Simulation summary

At the GGA-PBEsol level, Mg-doped polar orthorhombic HfO2 (Pca2₁) with Mg on 3.12% of cation sites and charge-compensating vacancies on 1.56% of O sites ((001) film at -3% biaxial strain, one quasi-random Hf31MgO63 cell, uniform polarization reversal with the polar and spacer layers swapping roles) (remark: the same calculation in r2SCAN+rVV10 missed its lab check; real films switch at far lower fields) shows an intrinsic coercive field from the path's steepest slope (forward) of 16.7 MV/cm and an intrinsic coercive field from the path's steepest slope (backward) of 14.5 MV/cm.
At the PBE0-D3(BJ)//ωB97X-D3(BJ) level, the gas-phase EI fragmentation ReO2F3 + e⁻ → [ReO2F2]⁺ + F + 2e⁻ (remark: not checked against measurements) shows a thermochemical threshold energy at 0 K of 13.36 eV.
According to HSE06 on r²SCAN geometries, an O atom (bonded to 1 In, 1 Ga and 2 Zn; 3.03 Å from the defect) at an O vacancy (charge 0; the missing O was bonded to 1 In, 1 Ga and 1 Zn; nearest metals In at 1.6 Å, Ga at 1.6 Å, Zn at 2.7 Å, Zn at 3.1 Å and Ga at 3.4 Å) in amorphous InGaZnO4 (remark: such values missed their lab check; a learned potential made the glass) has a quadrupole coupling C_Q of ¹⁷O of 2.07 MHz.
According to B2GP-PLYP-D3(BJ)//ωB97X-D3(BJ), the gas-phase dissociative ionization e⁻ + SiBr(NMe2) → Si(NMe2)⁺ + Br + 2 e⁻ (remark: not checked against measurements) has a thermochemical threshold energy at 0 K of 10.12 eV.
At the ωB97M-V//ωB97X-D3(BJ) level, O atom loss from gas-phase PtOBr⁻ to give PtBr⁻ (remark: not checked against measurements; includes a large, rough spin-orbit shift) shows a dissociation energy at 0 K of 5.06 eV.
According to HSE, N on O's site in HfSiO4 in I41/amd (charge 0, spin 1/2, about Cs symmetry, nucleus: N with 1 Si at 1.71 Å and 2 Hf at 2.16 to 2.27 Å, part of the defect and with the most spin) has a net p spin on the atom (in its PAW sphere) of 0.535 electrons.
According to r²SCAN+rVV10, single Ru atom on S-deficient freestanding monolayer 1T-TiS2, one S atom removed from the top surface (where it lands from below) (remark: this method missed its lab check) has a height above the sheet's mid-plane of -1.66 Å.
At the PBEsol on HSE06 geometries level, Pt_{i} in α-quartz silica (charge -1, spin 1/2, about C1 symmetry, nucleus: O with 2 Si at 1.61 Å, 2.81 Å from the atom with the most spin) (remark: this charge is never the stable one) shows an isotropic ¹⁷O hyperfine coupling a of -10.3 MHz, an axial ¹⁷O hyperfine coupling b (A∥ = a + 2b) of -1.33 MHz, a quadrupole coupling eQVzz/h of ¹⁷O of -5.47 MHz and a net spin on the atom (in its Voronoi cell) of 0.015 electrons.